{"formula": "TiNbV4", "sg": "F-43m", "case": "Zr substituting for Nb, 1 in 4", "xc": "r2SCAN", "substitution energy [eV]": 0.46}
{"formula": "Pt4CuSe8", "sg": "R-3m", "case": "Se-site S (S_Se) (3-fold site), 1 of 16 replaced", "xc": "vdW-DF3-opt1", "remark": "doubtful: it includes the strain energy of another functional's geometry", "substitution energy [eV]": -0.14}
{"formula": "MoP2", "sg": "Cmc2_1", "case": "Mo-site Ce (Ce_Mo), 1 of 12 replaced", "xc": "r2SCAN", "substitution energy [eV]": 1.53}
{"formula": "BaO6Cl2", "sg": "Fdd2", "case": "O-site N (N_O) (site 2 of 3), 1 of 24 replaced", "xc": "SevenNet-0 (machine-learned potential)", "substitution energy [eV]": 3.81}
{"formula": "NiCo2S4", "sg": "I4_1/amd", "case": "Ni-site In (In_Ni), 1 of 4 replaced", "xc": "PET-OMat-S (machine-learned potential)", "substitution energy [eV]": 0.59}
{"formula": "Hf2S", "sg": "P6_3/mmc", "case": "Hf-site Mo (Mo_Hf), 1 of 16 replaced", "xc": "HSE06", "remark": "doubtful: it includes the strain energy of another functional's geometry", "substitution energy [eV]": 2.29}
{"formula": "Zr3NiO", "sg": "Cmcm", "case": "Ni-site Si (Si_Ni), 1 of 6 replaced", "xc": "r2SCAN+rVV10", "substitution energy [eV]": -0.71}
{"formula": "Ca3In12Sn", "sg": "P4/mmm", "case": "Pb substituting for In (site 3 of 5), 1 in 24", "xc": "r2SCAN+rVV10", "substitution energy [eV]": 0.04}
{"formula": "TaS2", "sg": "R-3m", "case": "Sc substituting for Ta, 1 in 8", "xc": "r2SCAN-L", "remark": "doubtful: it includes the strain energy of another functional's geometry", "substitution energy [eV]": -1.93}
{"formula": "VW4CN4", "sg": "P3m1", "case": "F substituting for N (site 4 of 4), 1 in 16", "xc": "r2SCAN", "substitution energy [eV]": 1.27}
{"formula": "HfZrSn2Se8", "sg": "P-3m1", "case": "Se-site As (As_Se) (site 2 of 4), 1 of 24 replaced", "xc": "vdW-DF2", "remark": "doubtful", "substitution energy [eV]": 1.37}
{"formula": "La5Au", "sg": "P4/mmm", "case": "La-site Ca (Ca_La) (next to 12 La), 1 of 20 replaced", "xc": "PBEsol", "substitution energy [eV]": 0.30}
{"formula": "BaCaRu2O8", "sg": "P-1", "case": "Cl substituting for O (4-fold site), 1 in 24", "xc": "HSE06", "substitution energy [eV]": 0.40}
{"formula": "hexagonal LiO", "case": "Li-site Ti (Ti_Li) (site 2 of 2), 1 of 16 replaced", "xc": "r2SCAN", "substitution energy [eV]": -5.56}
{"formula": "TaB2", "sg": "P-3m1", "case": "Zn substituting for Ta, 1 in 18", "xc": "MS0", "remark": "doubtful: it includes the strain energy of another functional's geometry", "substitution energy [eV]": 2.32}
{"formula": "MoMnFeAl", "sg": "P4mm", "case": "Mn-site vanadium, 1 of 8 replaced", "xc": "r2SCAN+rVV10", "substitution energy [eV]": 0.23}